{"compound": "orthorhombic Sr2NiCu", "space_group": "Amm2, no. 38", "method": "r2SCAN meta-GGA", "e-ph coupling constant": 0.182, "mean free path of electrons at 300 K [nm]": 12.83}
{"compound": "monoclinic TaW2Ti", "space_group": "Pm, no. 6", "method": "r2SCAN meta-GGA", "e-ph coupling constant": 0.535, "mean free path of electrons at 300 K [nm]": 5.133}
{"compound": "cubic ordered Hf0.25Ti0.75C", "space_group": "Pm-3m, no. 221", "method": "r2SCAN meta-GGA", "e-ph coupling constant": 0.217, "mean free path of electrons at 300 K [nm]": 18.77}
{"compound": "cubic ZrMoW4", "space_group": "F-43m, no. 216", "method": "DFT (PBEsol)", "remark": "doubtful", "e-ph coupling constant": 1.493, "mean free path of electrons at 300 K [nm]": 1.323}
{"compound": "TaRhRu2", "space_group": "I-4m2", "method": "r2SCAN meta-GGA", "remark": "doubtful", "e-ph coupling constant": 0.642}
{"compound": "orthorhombic NbWCN", "space_group": "Pmn21, no. 31", "method": "r2SCAN meta-GGA", "remark": "doubtful", "e-ph coupling constant": 0.112, "mean free path of electrons at 300 K [nm]": 23.36}
{"compound": "monoclinic Sr2MgIn3", "space_group": "Cm, no. 8", "method": "r2SCAN meta-GGA", "e-ph coupling constant": 0.299, "mean free path of electrons at 300 K [nm]": 8.220}
{"compound": "orthorhombic MoV5", "space_group": "Cmmm, no. 65", "method": "DFT (PBEsol)", "e-ph coupling constant": 0.889, "mean free path of electrons at 300 K [nm]": 2.631}
{"compound": "cubic Mg2PtAg", "space_group": "Fm-3m, no. 225", "method": "DFT (PBEsol)", "e-ph coupling constant": 0.246, "mean free path of electrons at 300 K [nm]": 21.90}
{"compound": "monoclinic Ti3Mo5", "space_group": "C2, no. 5", "method": "r2SCAN meta-GGA", "e-ph coupling constant": 0.519, "mean free path of electrons at 300 K [nm]": 4.813}
{"compound": "orthorhombic ordered Zr0.25Hf0.75C", "space_group": "Cmmm, no. 65", "system": "constrained to the ZrTa3C4 lattice", "method": "DFT (PBEsol)", "e-ph coupling constant": 0.143, "mean free path of electrons at 300 K [nm]": 31.60}
{"compound": "BaSrMg", "space_group": "F-43m", "system": "on the lattice of BaSrIn", "method": "r2SCAN meta-GGA", "remark": "doubtful: two programs disagree under PBEsol", "e-ph coupling constant": 0.690}
{"compound": "cubic V6WSn", "space_group": "Pm-3, no. 200", "system": "constrained to the V6WGe lattice", "method": "DFT (PBEsol)", "e-ph coupling constant": 0.333, "mean free path of electrons at 300 K [nm]": 3.288}
{"compound": "orthorhombic NbTa2Mo3", "space_group": "Amm2, no. 38", "system": "constrained to the NbW2Mo3 lattice", "method": "r2SCAN meta-GGA", "e-ph coupling constant": 0.316, "mean free path of electrons at 300 K [nm]": 13.09}
{"compound": "orthorhombic NiCu3", "space_group": "Cmmm, no. 65", "method": "r2SCAN meta-GGA", "e-ph coupling constant": 0.095, "mean free path of electrons at 300 K [nm]": 30.36}
{"compound": "orthorhombic HfTaMo4", "space_group": "Cmmm, no. 65", "method": "r2SCAN meta-GGA", "e-ph coupling constant": 0.230, "mean free path of electrons at 300 K [nm]": 16.30}
{"compound": "monoclinic W2TaMo3", "space_group": "P2/m, no. 10", "system": "constrained to the Ti2TaMo3 lattice", "method": "r2SCAN meta-GGA", "e-ph coupling constant": 0.266, "mean free path of electrons at 300 K [nm]": 18.36}
{"compound": "tetragonal PdNiCu4", "space_group": "P4/mmm, no. 123", "method": "r2SCAN meta-GGA", "remark": "doubtful", "e-ph coupling constant": 0.116}
{"compound": "monoclinic Ta3NbCN3", "space_group": "Pm, no. 6", "method": "r2SCAN meta-GGA", "e-ph coupling constant": 0.324, "mean free path of electrons at 300 K [nm]": 5.732}
{"compound": "orthorhombic CaNiAg", "space_group": "Imma, no. 74", "method": "r2SCAN meta-GGA", "e-ph coupling constant": 0.210, "mean free path of electrons at 300 K [nm]": 10.40}
{"compound": "cubic Ni6Cu2C", "space_group": "Fm-3m, no. 225", "system": "constrained to the Ni6Zn2C lattice", "method": "DFT (PBEsol)", "e-ph coupling constant": 0.049, "mean free path of electrons at 300 K [nm]": 27.20}
{"compound": "orthorhombic Nb3C", "space_group": "Cmcm, no. 63", "method": "r2SCAN meta-GGA", "e-ph coupling constant": 0.485, "mean free path of electrons at 300 K [nm]": 5.549}
{"compound": "cubic CuAl7", "space_group": "Fm-3m, no. 225", "system": "constrained to the AgAl7 lattice", "method": "r2SCAN meta-GGA", "e-ph coupling constant": 0.503, "mean free path of electrons at 300 K [nm]": 11.49}
{"compound": "cubic TaNiSi", "space_group": "F-43m, no. 216", "system": "pressurized to 20 GPa", "method": "r2SCAN meta-GGA", "remark": "doubtful: two programs disagree under PBEsol", "e-ph coupling constant": 1.637}
{"compound": "BaCd4La", "space_group": "F-43m", "system": "on the lattice of BaMg4La", "method": "r2SCAN meta-GGA", "e-ph coupling constant": 0.778, "mean free path of electrons at 300 K [nm]": 2.958}
{"compound": "orthorhombic tantalum diboride", "space_group": "Pmmn, no. 59", "method": "r2SCAN meta-GGA", "e-ph coupling constant": 0.761, "mean free path of electrons at 300 K [nm]": 4.088}
{"compound": "CoPtGeSi", "space_group": "Pmc21", "method": "r2SCAN meta-GGA", "e-ph coupling constant": 0.267, "mean free path of electrons at 300 K [nm]": 9.780}
{"compound": "trigonal VWCN", "space_group": "P3m1, no. 156", "system": "uniaxial strain ∥ [11-20]: +1.6%, transverse dimensions constant", "method": "DFT (PBEsol)", "remark": "doubtful", "e-ph coupling constant": 0.121, "mean free path of electrons at 300 K [nm]": 15.04}
{"compound": "monoclinic Sr2CdIn3", "space_group": "Cm, no. 8", "method": "r2SCAN meta-GGA", "e-ph coupling constant": 0.302, "mean free path of electrons at 300 K [nm]": 8.814}
{"compound": "Mo3Al", "space_group": "Cmcm", "method": "r2SCAN meta-GGA", "e-ph coupling constant": 0.681, "mean free path of electrons at 300 K [nm]": 2.429}
{"compound": "cubic ScIrRh6", "space_group": "Fm-3m, no. 225", "method": "r2SCAN meta-GGA", "e-ph coupling constant": 0.368, "mean free path of electrons at 300 K [nm]": 7.820}
{"compound": "cubic Mo3Cu", "space_group": "Pm-3n, no. 223", "system": "constrained to the Mo3Al lattice", "method": "DFT (PBEsol)", "e-ph coupling constant": 0.665, "mean free path of electrons at 300 K [nm]": 2.959}